At the RPBE//rev-vdW-DF2 level, the decomposition of CHNH2* into CHNH* and H* over Ni/Si-terminated NiSi(010) (lattice constants ordered b < a < c) (remark: not checked against measurements) shows a ΔE_rxn (species adsorbed separately) of -0.11 eV.
According to r²SCAN+rVV10//rev-vdW-DF2, Ni(CH2CHCH2)2* dissociation to Ni(CH2CHCH2)(CH2CHCH)* + H* on Ni-terminated δ-Ni2Si(100) (cell axes ordered b < a < c) (remark: this method puts whole depositions too far uphill) has a ΔE_rxn (species adsorbed separately) of 0.08 eV.
According to PBE0-D3(BJ) on r²SCAN+rVV10 geometries, the reaction Si-C + H2O → Si-OH + H-C of one molecule with one Si-C bond in amorphous SiCN:H dielectric whose H atomic fraction is 39% (represented by Si36N22C28H54) (attack at Si bearing 1 H, 1 N and 2 C, on one 1.89 Å bond picked for its low-lying product, the leaving C linked to 1 H and 3 Si at 90°, 110° and 146° to the bond) (remark: the same calculation in r2SCAN+rVV10 missed its lab check on reaction energies; the glass is a bond-switching model) has an energy of the product minus that of the free molecule plus the empty glass of -2.03 eV.
According to rev-vdW-DF2, the RhCl(PF3)2 + Al(CH3)2 → Al(CH3)2Cl + Rh(PF3)2 reaction with all species adsorbed on Al/Rh-terminated RhAl(110) (remark: this method puts whole depositions too far uphill) has a ΔE_rxn (species adsorbed separately) of -0.94 eV.
According to optB88-vdW//r²SCAN+rVV10, the reaction O-H* + MoOCl4 → O-MoOCl3* + HCl at a full inhibitor layer of butylphosphonic acid (bound by BuPO3H2 + OH* → PC4H10O3* + H2O; 5.4 per nm²), less one molecule per cell, on amorphous Al2O3 surface with an OH density of 7.2 nm⁻² (1.11 nm² of surface per supercell) (remark: not checked against measurements; one patch of a glass that a learned potential made; the reference layer relaxed to a lower form; the slab has a lower form) has a reaction energy to the fully separated products, referenced to the separated reactants of 0.13 eV.
According to optB88-vdW//rev-vdW-DF2, H2 dissociation (H2* → 2 H*) on Mo(110) with 1.1 preadsorbed C6H6 per nm² (slab area 1.75 × 10⁻¹⁴ cm² per cell) (remark: not checked against measurements) has a ΔE_rxn (species adsorbed separately) of -1.04 eV.
At the r²SCAN+rVV10 level, the reaction Y-O + H2O → Y-OH + H-O of one molecule with one Y-O bond in amorphous Y2Si2O7 network (at one 2.39 Å bond chosen for a low-lying TS, where the attacked Y has 8 O neighbors and the leaving O has 1 Si and 2 Y, at 92° and 112° to the bond) (remark: this method missed its lab check on reaction energies; a learned potential made the glass; other bonds change too; the search is unsure in glasses with a metal; the molecule falls apart with no barrier) shows an energy of the product minus that of the free molecule plus the empty glass of -1.38 eV.
At the r²SCAN+rVV10 level, the reaction HfCl4 → HfCl3* + Cl* at a full inhibitor layer of butanethiol (bound by BuSH → C4H9S* + ½ H2; 5.6 per nm²) on pristine TiN(100) (1.78 nm² of surface per supercell) (remark: not checked against measurements; other bonds change too; the inhibitors move aside, over an unknown barrier; the reference layer relaxed to a lower form) shows an E(adsorbed products) − E(separated reactants) of 0.54 eV.
At the r²SCAN+rVV10 level, the reaction [C4H8O]* + Mo(CO)6 → [C4H8O]Mo(CO)5* + CO at a full inhibitor layer of butanal (bound by butanal → C4H8O*; 0.9 per nm²) on amorphous Si3N4 with 4.3×10¹⁴ cm⁻² NH2 and 4.3×10¹⁴ cm⁻² NH (1.16 nm² of surface per supercell) (remark: not checked against measurements; its edge-sharing tetrahedra may be unusually reactive; one patch of a glass that a learned potential made; the separated products may be too high; the slab has a lower form) shows a reaction energy to the fully separated products, referenced to the separated reactants of 1.58 eV.
At the rev-vdW-DF2//r²SCAN+rVV10 level, the etch step HBr(g) → Br (on 2 Hf) + H (on 1 O) (HBr splitting its H-Br bond, starting over Hf and O) on bare monoclinic HfO2(001) (1.06 nm² cell) (remark: not checked against measurements; the surface is metastable, as it has a lower form) shows a reaction energy ΔEr from the isolated reactants to the product of -1.39 eV.
At the RPBE//rev-vdW-DF2 level, the decomposition of chemisorbed or physisorbed CH2N to surface-bound CH2 and N on Co/Si-terminated CoSi(100) (remark: not checked against measurements) shows a ΔE_rxn (species adsorbed separately) of 0.41 eV.
At the RPBE//rev-vdW-DF2 level, the reaction CCCHCHCHCC* → CCCHCCHCC* + H* on Ru(10-15) (remark: not checked against measurements) shows a ΔE_rxn (species adsorbed separately) of 0.29 eV.
According to rev-vdW-DF2, the dissociation of adsorbed Si3H8 to adsorbed SiH3SiH2SiH2 and H on Sc/Si-terminated ScSi(010) (unit cell with c < a < b) (remark: not checked against measurements; the program warned about an electronic state) has a ΔE_rxn (species adsorbed separately) of -0.23 eV.
According to rev-vdW-DF2, the breakup of surface-bound Ti(CH3CH(CH2)CH3)I3 into TiI3 and CH3CH(CH2)CH3 adsorbates on aluminum-terminated gamma-TiAl(110) (remark: this method puts whole depositions too far uphill) has a ΔE_rxn (species adsorbed separately) of 0.04 eV.
According to optB88-vdW//r²SCAN+rVV10, the reaction [C11H19O2]* + HfCp(NMe2)3 → NMe2* + [C11H19O2]Hf(C5H5)(NMe2)2* (HfCp(NMe2)3 = (cyclopentadienyl)tris(dimethylamido)hafnium) at a full inhibitor layer of 2,2,6,6-tetramethyl-3,5-heptanedione (enol) (bound by Hthd + OH* → C11H19O2* + H2O; 1.4 per nm²), less one molecule per cell, on amorphous SiO2 surface with an OH density of 4.1 nm⁻² (1.45 nm² of surface per supercell) (remark: not checked against measurements; one patch of a glass that a learned potential made; other bonds change too; the slab has a lower form) has an E(adsorbed products) − E(separated reactants) of -2.36 eV.
According to rev-vdW-DF2, the decomposition of adsorbed SiH2OC(CH3)(CHC(CH3)(O)) to adsorbed acetylacetonate and adsorbed SiH2 on the silicon-terminated (111) surface of CoSi2 (acac: acetylacetonate) (remark: not checked against measurements) has a ΔE_rxn (species adsorbed separately) of 0.34 eV.
According to r²SCAN+rVV10//rev-vdW-DF2, the reaction Cu(hfac)2* + O* → Cu(CF3C(O)CC(CF3)O)(hfac)* + OH* on Cu(111) (hfac: hexafluoroacetylacetonate) (remark: this method puts whole depositions too far uphill) has a ΔE_rxn (species adsorbed separately) of -0.43 eV.
According to r²SCAN+rVV10, the reaction P=O + H2O → P(OH)-OH of one molecule with one P=O bond in P-doped amorphous SiO2 (PSG) with eight Si atoms for every P atom (simulation cell Si32P4O74) (one site chosen for a low-lying TS, bond length 1.45 Å, attacked P neighbors: 4 O, double-bond O neighbors: 1 P) (remark: this method missed its lab check on reaction energies; the glass is a bond-switching model) has an energy of the product minus that of the free molecule plus the empty glass of -0.16 eV.
At the RPBE//rev-vdW-DF2 level, the surface step NH3* + Cl* → NH2* + HCl* on the Al/Ir-terminated (110) face of IrAl (remark: not checked against measurements) shows a ΔE_rxn (species adsorbed separately) of 1.03 eV.
According to RPBE//rev-vdW-DF2, the reaction SiH4* + Cl* → SiH3* + HCl* on Si-terminated C54-TiSi2(111) precovered with 10.3 Cl per nm² (slab area 1.36 × 10⁻¹⁴ cm² per cell) (remark: not checked against measurements; the surface itself rearranges; the layer rearranges into a lower form than its reference; an adsorbed state may be short-lived; the layer has a lower arrangement that the search missed; may include a further rebuilding of the surface) has a ΔE_rxn (species adsorbed separately) of 0.98 eV.
According to rev-vdW-DF2//r²SCAN+rVV10, the reaction MoO2Cl2 → MoO2Cl* + Cl* at a full inhibitor layer of trimethoxy(propyl)silane (bound by Si(nPr)(OMe)3 → SiC5H13O2* + CH2O* + ½ H2; 2.0 per nm²), less one molecule per cell, on pristine W(110) (1.48 nm² of surface per supercell) (remark: not checked against measurements; the reference layer relaxed to a lower form) has an E(adsorbed products) − E(separated reactants) of -4.79 eV.
At the r²SCAN+rVV10//rev-vdW-DF2 level, Pt(CH3)2(CO)2_ad → Pt(CH2)(CH3)(CO)2_ad + H_ad on PtSi (011) (Si-terminated, axes b < a < c) (remark: this method puts whole depositions too far uphill) shows a ΔE_rxn (species adsorbed separately) of -1.11 eV.
At the rev-vdW-DF2 on r²SCAN+rVV10 geometries level, the reaction Si-C + HCl → Si-Cl + H-C of one molecule with one Si-C bond in OSG (SiCOH) with a Si-CH2-Si to Si-O-Si ratio of 1:3 (Si32C16O48H32 cell) (averaged over 3 representative bonds) (remark: the same calculation in r2SCAN+rVV10 missed its lab check on reaction energies; the glass is a bond-switching model) shows an energy of the product minus that of the free molecule plus the empty glass of 0.35 eV.
According to rev-vdW-DF2 on r²SCAN+rVV10 geometries, the reaction Si-O + H2 → Si-H + H-O of one molecule with one Si-O bond in amorphous HfSiO4 network (a single typical 1.62 Å bond between the attacked Si (bound to 4 O) and the leaving O (bound to 2 Si, bond angle 133°)) (remark: the same calculation in r2SCAN+rVV10 missed its lab check on reaction energies; a learned potential made the glass; other bonds change too; the search is unsure in glasses with a metal) has an energy of the product minus that of the free molecule plus the empty glass of 1.22 eV.